First-principles data

c-Si, Pt<sub>Si</sub>-N<sub>Si</sub> pair, charge 0, spin 1/2, about C1 symmetry, nucleus: Si with 4 Si at 2.35 to 2.37 Å, 3.83 Å from the atom with the most spin by DD-PBE0 on HSE06 geometries (remark: this charge is never the stable one) -> N↑ − N↓ in the atom's Voronoi cell 0.044 electrons